Simulation summary

Crystal, Case, Functional, Remark, ⁷¹Ga NMR quadrupolar coupling parameter C_Q [MHz], Electric field gradient asymmetry parameter
InGaZnO₄ quenched into the amorphous state at 270 K ps⁻¹, "Ga atom (bonded to 4 O; 3.09 Å from the defect) at interstitial H (charge -1; as H on metal; nearest metals Ga at 1.6 Å, Zn at 2.3 Å, Zn at 2.5 Å, In at 3.1 Å and Ga at 3.1 Å)", r²SCAN, such values missed their lab check; a learned potential made the glass; usually not the lowest form at this charge, 20.8, 0.74